additional Cl atom in a-Ta₅₀N₃₂O₁₈, mean over sampled cells, zero-point vibrations neglected
functional: RPBE on rescaled r2SCAN geometries
remark: not checked against measurements; a cell of the glass isn't fully settled; the settled glass's own saddles weren't calculated, which makes the barrier unsure; a most stable site has a host atom moved to another place, and a lower one may have been missed; an unconverged hop may be higher; leaves out a cell with no converged saddle; for H in metallic glasses such barriers are mostly above the measured ones; a learned potential made the glass
diffusion energy barrier: 4.32 eV

an extra S atom in amorphous Ta4N5, mean over cells, without zero-point energy
functional: RPBE on rescaled r2SCAN geometries
remark: not checked against measurements; a most stable site has a host atom moved to another place, and a lower one may have been missed; a site's energy may be too low, if the glass itself settled; leaves out a cell with no converged saddle; for H in metallic glasses such barriers are mostly above the measured ones; a learned potential made the glass
diffusion energy barrier: 3.91 eV